Simulation summary

When In₆As₃Sb₂P (P31m) is calculated with PBE+D3, the enthalpy of mixing ΔH_mix from the P3m1 end members In₂AsSb and In₂AsP is -5.496 meV/atom.